Computed values

[PBEsol] Al7Zr18N12 [Pmma]: density = 6.26 g/cm³, energy above competing phases = 14 meV/atom, states at Fermi level = 0.22 per eV per atom
[r2SCAN] Sr4Ce4O11(O2) [Pm]: density = 5.70 g/cm³, cohesive energy = 6.11 eV/atom
[r²SCAN+U+rVV10] Cu3O5B [P21/c]: density = 5.32 g/cm³, energy above competing phases = 49 meV/atom
[r2SCAN] ZrTa2 [P63/mmc]: density = 12.51 g/cm³, energy above competing phases = 62 meV/atom, cohesive energy = 7.15 eV/atom, states at Fermi level = 1.54 per eV per atom